Calculated properties

Crystal	Case	Functional	Remark	Result
initially bare GaN(10-10), after replacing 3.0 N per nm² by 3 F each	lateral cell area of 0.99 nm²	HSE06//r²SCAN+rVV10	-	HOMO level of the slab's upper half relative to vacuum -9.72 eV; vacuum-referenced CBM projected on the upper half of the slab -5.83 eV
reaction Ni(CO)* → Ni* + CO* on Si-terminated NiSi2(111) precovered with 15.6 Ni per nm²	simulation cell of 1.15 nm² in the surface plane	rev-vdW-DF2	-	Ni-C bond length in the transition state (breaking bond) 2.49 Å; magnitude of the imaginary frequency at the transition state in the rigid-slab approximation 56 cm-1; net Bader charge of the adsorbate at the transition state -0.22 e; zero-point energy contribution to the forward activation barrier -0.02 eV
interphase-boundary diffusion of Ta along coincidence-matched Rh(111)/O-terminated α-quartz SiO2(0001)	near-coincidence 13:4 cell, rotated through 13.9°, SiO2 layer under -1.5% and -1.5% in-plane strain	RPBE	the same calculation in r2SCAN missed its lab check; an idealized interface; metastable, as the host can rebuild around the defect	migration activation energy Em of interstitial(cy) Ta parallel to [-101] 1.83 eV; migration activation energy Em of interstitial(cy) Ta parallel to [1-21] 1.83 eV
luzonite Ga0.75Al0.25As	point defect Au_i, chemically ordered alloy	G₀W₀@r²SCAN + r²SCAN relaxation energies	a lower state may be missing; spin-orbit coupling matters here, and is left out; less sure for a partly filled d or f shell; not converged with the cell's size; not checked against measurements	(+1/-1) defect level above the top of the valence band 1.34 eV
(0001) surface of β-Si3N4 covered with NH2 (6.0 nm⁻²) and NH (6.0 nm⁻²)	reaction N-ZrCl(NH2)2* + NH3 → N-Zr(NH2)3* + HCl (co-reactant's ligand exchange; following N-H* + ZrCl4 → N-ZrCl3* + HCl and then N-ZrCl3* + NH3 → N-ZrCl2(NH2)* + HCl and then N-ZrCl2(NH2)* + NH3 → N-ZrCl(NH2)2* + HCl; the grafted Zr is bonded to one N and three NH2 of the surface), periodic cell with a 1.50 nm² cross section	r²SCAN+rVV10	-	energy of the slab's highest occupied state with respect to vacuum prior to reaction -5.23 eV; lowest unoccupied eigenvalue of the slab prior to the step (E_vac = 0) -1.28 eV; slab HOMO energy vs. vacuum after reaction (any gas-phase product removed) -4.51 eV; lowest unoccupied energy level of the product slab with respect to vacuum, without any gaseous by-product -0.91 eV
decomposition of Ni(CH2CHCH2)2* to Ni(CH2CHCH2)* + CH2CHCH2* on CH3-covered Ni/Si-terminated NiSi(111) at 5.2 CH3/nm²	simulation cell of 1.16 nm² in the surface plane	harmonic transition-state theory on RPBE//rev-vdW-DF2	the saddle has no imaginary mode on a rigid slab; the surface itself rearranges; the layer rearranges into a higher form than its reference, and a lower one may exist; getting through the layer probably has a higher barrier; the saddle is mainly another motion than the bond's breaking; may be too fast, as any rise to the separated fragments isn't counted; the reactant is unbound in this method, so this means little	decadic logarithm of the forward rate coefficient in s⁻¹ at 200 °C -12.9; decadic logarithm of the forward rate coefficient in s⁻¹ at 300 °C -9.1; decadic logarithm of the forward rate coefficient in s⁻¹ at 400 °C -6.4
Ta diffusion along the (11-21)[1-100] symmetric tilt grain boundary in hcp Ru	-	PBEsol	the same calculation in r2SCAN missed its lab check	E_seg relative to the most stable bulk Ru site (negative = bound) -0.34 eV
alpha-germanium selenide	point defect Pd_Ge	HSE06	-	nearest-neighbor Pd-Se distance (charge state 0) 2.46 Å; palladium displacement from the lattice site in the 0 charge state 1.44 Å; nearest-neighbor Pd-Ge distance (charge state -1) 2.49 Å; palladium displacement from the lattice site in the -1 charge state 1.46 Å; nearest-neighbor Pd-Se distance (charge state -2) 2.51 Å; palladium displacement from the lattice site in the -2 charge state 1.20 Å
Al3O3N glass	reaction Al-O + NH3 → Al-NH2 + H-O of one molecule with one Al-O bond, at one 1.77 Å bond picked as typical, with the attacked Al bonded to 3 O and 1 N, and the leaving O to 3 Al at angles of 112° and 114° to the bond, in the product	r²SCAN+rVV10	a learned potential made the glass; other bonds change too; the attacked bond doesn't fully break	distance of the departing oxygen atom from the attacked aluminum atom 1.95 Å; d(Al–N) between the attacked atom and the N from the molecule 1.95 Å; interatomic distance between the reacting molecule's N and the migrating H 3.62 Å; O(leaving)–H(transferred) distance 0.98 Å
amorphous oxide of In and Zn in the atomic ratio 2:1	In atom (neighbours O at 2.08, 2.11, 2.14, 2.29, 2.38 and 2.53 Å; nearest metal In at 3.15 Å; 2.24 Å from the defect) at an O vacancy (charge +2; the missing O was bonded to 3 In; nearest metals In at 2.0 Å, In at 2.0 Å, In at 2.2 Å, In at 3.4 Å and In at 3.4 Å)	LAK ΔSCF on r²SCAN geometries	not checked against measurements; a learned potential made the glass; without the cell's charged background, about 0.2 eV higher per unit of positive charge	In 3d chemical shift in binding energy, referenced to the average of all In sites in the defect-free film -0.12 eV
uncharged aqueous species [MoO(C3H2O4)(OH)(H2O)2]	octahedral, doublet, ligand bound by 2 carboxyl O; ligand, in any protonation state: malonate	ωB97M-V/SMD//B3LYP-D4 with 12 explicit outer waters	-	total IAO charge on the outer water molecules 0.14 e
C on Si's site with added H near the interface of nitrided SiO2 on 4H-SiC(11-20)	depth 0.9 Å in 4H-SiC, interface 1	HSE06	one site in one model; the passivant doesn't stay bonded at the defect; this method missed its lab check	isotropic C-13 hyperfine coupling of the atom with the largest spin density, charge state 0 262.2 MHz
a single Al adatom on bare rutile TiO2(110)	-	transition-state theory on HSE06//r²SCAN+rVV10 with r²SCAN+rVV10's prefactor	the same calculation in r2SCAN+rVV10 missed its lab check on barriers; the adatom is metastable, as it's lower once it enters or rearranges the surface; the program warned about an electronic state; may depend on the cell and k-mesh; depends on the slab's thickness	single-path hopping rate in the second most favorable direction at 25 °C 7.9e-12 s⁻¹; single-path hopping rate in the second most favorable direction at 100 °C 7.2e-07 s⁻¹; single-path hopping rate in the second most favorable direction at 250 °C 0.33 s⁻¹; single-path hopping rate in the second most favorable direction at 400 °C 470 s⁻¹
non-polar orthorhombic (Pbcn) Hf0.5Zr0.5O2 with Al on 6.25% of the cation sites and F on 3.12% of the anion sites	stress-free, one quasi-random Hf15Zr15Al2O62F2 cell	HSE06 on r²SCAN+rVV10 geometries	not checked against measurements	energy relative to the polar orthorhombic Pca2_1 phase 2.9 meV per formula unit
amorphous oxide of Ga and Zn in the atomic ratio 5:1	O atom (bonded to 4 Ga; 3.54 Å from the defect) at an O vacancy holding one H (charge -1; as H on metal; the missing O was bonded to 2 Ga and 1 Zn; nearest metals Ga at 1.4 Å, Ga at 1.8 Å, Zn at 2.8 Å, Ga at 3.2 Å and Ga at 3.3 Å)	LAK on r²SCAN geometries	such values missed their lab check; a learned potential made the glass; metals trap two of the electrons	¹⁷O QCC (C_Q) -1.99 MHz
amorphous mixed oxide of indium, gallium and zinc in the atomic proportions 3:2:1	Ga atom (bonded to 4 O at 1.82 to 1.89 Å) (the lower in coupling of 2 such), pristine, quenched model 5	HSE06 on r²SCAN geometries	such values missed their lab check; a learned potential made the glass	⁷¹Ga quadrupolar coupling constant C_Q -21.4 MHz
reaction Al(CH3CH(CH2)CH3)3* → Al(CH3CH(CH2)CH3)2* + CH3CH(CH2)CH3* on Al/Cu-terminated η2-CuAl(001) (axes b < c < a)	-	rev-vdW-DF2	this method puts whole depositions too far uphill; a pose with a barely broken bond is lower	reaction energy with each species adsorbed separately -0.54 eV
bare W(110)	F atom (in CF; bonded to C) of reacted CF2 (split into CF (on W) and F (on W)), coverage 0.88 per nm²	RPBE ΔSCF on r²SCAN+rVV10 geometries	its lab check passed, but had no case like this; other products may be lower	F 1s BE (vs. EF, one-point calibration to experiment) 685.16 eV
otherwise H-terminated Si(001)-(2×1) with rebonded SB steps	reaction BCl3(g) → BCl2* + Cl* (dissociative adsorption) at the two atoms of the upper terrace's last dimer (bare Si and bare Si), 4.73 nm² slab cell	RPBE//r²SCAN+rVV10	not checked against measurements; a bare dimer is flat rather than buckled in some state	E_ads of the unreacted molecule (negative = bound) 0.27 eV; energy of the product relative to the separated reactants -1.69 eV
surface step SiH3Cl* → SiH2Cl* + H* on the Ni termination of δ-Ni2Si(100) (cell axes b < a < c) covered beforehand with 2.9 PF3 per nm²	simulation cell of 1.05 nm² in the surface plane	harmonic transition-state theory on RPBE//rev-vdW-DF2	an adsorbed state may be short-lived; it may split as it lands	decadic logarithm of the forward rate coefficient in s⁻¹ at 200 °C 13.0; decadic logarithm of the forward rate coefficient in s⁻¹ at 300 °C 13.1; decadic logarithm of the forward rate coefficient in s⁻¹ at 400 °C 13.1
aqueous cleavage of the Ge-O bond of Ge(GeH3)3-OH (a cluster model of germanium) by acid hydrolysis with H3O⁺	associative pathway, 3 additional explicit waters, etchant concentration 1 mol/L	r²SCAN-D4/SMD//B3LYP-D4	this method missed its lab check; the change with temperature is unreliable; the vibrations don't confirm a saddle	log10 of the reaction rate per bond in 1/s from the Eyring equation at 80 °C with 1 M etchant 6.7; log10 of the reaction rate per bond in 1/s from the Eyring equation at 160 °C with 1 M etchant 6.0
InGaZnO4 (amorphous, low density, 5.53 g/cm³)	O atom (neighbours Ga at 1.82 Å (which has 4 O), In at 2.04 Å (5 O), In at 2.26 Å (4 O); 3.21 Å from the defect) at an O vacancy (charge 0; the missing O was bonded to 2 In and 1 Ga; nearest metals In at 1.9 Å, In at 2.0 Å, Ga at 2.9 Å, Zn at 3.9 Å and Zn at 4.0 Å), spectrum broadened by 1 eV, photon energies calibrated using the experimental ZnO peak	LAK with a full core hole on r²SCAN geometries	such values missed their lab check; a learned potential made the glass	X-ray absorption onset E_onset at the O K edge (0.25 Mb criterion) 531.31 eV; E_centroid (O K-edge XAS, 528–548 eV) 538.49 eV; photon energy hν of the single maximum in the O K-edge photoabsorption cross-section 534.5 eV
the product complex of the gas-phase silylation W((CH3)3CN)2(N(CH3)2)2 + SiH4 → W((CH3)3CN)2(N(CH3)2)(SiH3) + HN(CH3)2	singlet	PBE0-D3(BJ)//ωB97X-D3(BJ)	not checked against measurements	ΔH(298 K) relative to separated reactants -1.3 kJ/mol
added Co atom in a-Hf2Si2O5N2	total cell charge +2, mean over cells of the lowest-energy site	r²SCAN	this method missed its lab check; a learned potential made the glass	first-neighbour distance of the Co atom 1.99 Å
3-layer stack of α-In2Se3 (fourfold side down) in AbBcA CaAbC BcCaB stacking	sites labeled bottom to top, uppercase for anions and lowercase for cations	rev-vdW-DF2	not checked against measurements; rough, as the gap is nearly or fully closed	electrostatic potential difference (vacuum above minus vacuum below) -2312.2 mV; out-of-plane 2D polarization (positive upward) -20.473 pC/m
NH3-assisted water attack on B(OH)F–OSi(OH)3 with B–O bond rupture in the aqueous phase (molecular model of borosilicate glass)	associative pathway, 3 additional explicit waters, etchant concentration 1 mol/L	ωB97M-V/C-PCM//B3LYP-D4	this method missed its lab check; in ωB97M-V/SMD it lies below a neighboring minimum, so is no barrier from that side	Gibbs free energy of the second transition state (H transfer) relative to the separated reactants at 25 °C 4.1 kJ/mol
reaction Ru(Me-amd)2(CO)2* → Ru(Me-amd)2(CO)* + CO* on Al-terminated RuAl(100) precovered with 14.9 Al per nm²	1.61 nm² cell, Me-amd: N,N'-dimethylacetamidinate	r²SCAN+rVV10//rev-vdW-DF2	the same calculation in rev-vdW-DF2 missed its lab check on clean surfaces' barriers; the surface itself rearranges; the saddle has no imaginary mode on a rigid slab; the layer is metastable; an earlier saddle may be higher	energy barrier for the surface reaction from the adsorbed initial state 0.92 eV
In2O3 in the amorphous phase	O atom (neighbours In at 2.12 Å (which has 5 O), In at 2.14 Å (6 O), In at 2.22 Å (5 O), In at 2.28 Å (6 O)), melt-quench model no. 7, without defects, 1 eV smearing, energy calibration from the experimental ZnO peak position	r²SCAN with half a core hole	not checked against measurements; a learned potential made the glass	cross section at the 1st of 3 maxima in the O K-edge NEXAFS spectrum 1.41 Mb; maximum cross-section σ_max of O K-edge absorption peak 2 of 3 1.01 Mb; O K-edge XAS peak height (absolute cross section, 3rd of 3 peaks) 0.37 Mb
AlN(10-10), with one NH2 on each top Al and one H on each top N	etch step *Al + *NH2 + HI(g) → *Al-I + NH3(g) (HI turning NH2 into NH3), 0.93 nm² cell	HSE06-D3(BJ)//r²SCAN+rVV10	-	calculated electronic band gap of the thin slab prior to the step, with surface states included 4.92 eV; energy of the highest occupied state of the initial slab, referenced to vacuum -5.92 eV; vacuum-referenced lowest unoccupied eigenvalue of the slab prior to the step -1.00 eV; calculated Eg (thin slab with surface states, after the step, any gaseous product desorbed) 4.77 eV; slab HOMO energy vs. vacuum after reaction, with any gas-phase product removed -6.35 eV; vacuum-aligned lowest unoccupied level of the product slab, free of gaseous products -1.58 eV
AlBrCl* → AlCl* + Br* on the Al-terminated D0₂₃ ZrAl3(110) surface	-	RPBE//rev-vdW-DF2	-	energy barrier for the surface reaction from the adsorbed initial state 0.18 eV
oxygen vacancy in 1:2:4 amorphous Al-Sn-Zn oxide (Al:Sn:Zn cation ratio)	-	r²SCAN	a learned potential made the glass; not checked against measurements	site-to-site spread (SD) of the lowest single-jump vacancy barrier, q = +2 0.38 eV
wet chemical oxidation of the Si-Si bond of SiH2F-SiH3 (Si cluster model) with aqueous H2SO5	3 extra waters included explicitly, relative to the preassociated etchant at 1 M, multistep oxidation path	PBE0-D3(BJ)/SMD//B3LYP-D4	this method missed its lab check	reactant-complex free energy at 25 °C, referenced to the free reactants 27.5 kJ/mol; Gibbs energy of activation for TS1 measured from the separated reactants (Si-O formation and H transfer, 25 °C) 81.0 kJ/mol; ΔG(INT) vs. separated reactants (adduct, 25 °C) 64.7 kJ/mol; free energy of the second transition state (formation of the Si-O bond, cleavage of the Si-Si and O-O bonds and 2 hydrogen transfers) with respect to the isolated reactants at 25 °C 78.1 kJ/mol; ΔG of the product complex vs. separated reactants (25 °C) -488.7 kJ/mol